1. reaction 1/2 [RhCl(CO)2]2(g) + 1/4 [AlH(CH3)2]2(g) → Rh(s) + 1/2 Al(CH3)Cl2(g) + 2 CO(g) + 1/2 CH4(g): RPBE//rev-vdW-DF2 (remark: this method missed its lab check, putting depositions too far uphill) electronic reaction energy 0.39 eV, reaction free energy with each gas at 1 bar (200 °C) -1.19 eV, reaction free energy with each gas at 1 bar (300 °C) -1.50 eV, reaction free energy with each gas at 1 bar (400 °C) -1.80 eV
2. the reaction MoHCp(CO)3(g) + 5/2 HCHO(g) → Mo(s) + 5/2 C2H2(g) + 11/2 CO(g) + 3 H2(g): RPBE//rev-vdW-DF2 (remark: this method missed its lab check, putting depositions too far uphill) electronic reaction energy 8.18 eV, reaction free energy with each gas at 1 bar (200 °C) 2.22 eV, reaction free energy with each gas at 1 bar (300 °C) 1.15 eV, reaction free energy with each gas at 1 bar (400 °C) 0.07 eV
3. reaction Ru(C2H5)Cp(CO)2(g) → Ru(s) + 3/2 C2H4(g) + 2 C2H2(g) + 2 CO(g): rev-vdW-DF2 (remark: this method missed its lab check, putting depositions too far uphill) electronic reaction energy 6.85 eV, reaction free energy with each gas at 1 bar (200 °C) 3.07 eV, reaction free energy with each gas at 1 bar (300 °C) 2.37 eV, reaction free energy with each gas at 1 bar (400 °C) 1.67 eV